Simulation summary

Compound  Symmetry  Functional  N(E$_{F}$) with SOC [per eV per atom]  Cohesive energy including spin-orbit coupling [eV per atom]
TiPt$_{2}$Zn  Pmmn  r2SCAN meta-GGA  0.35  4.99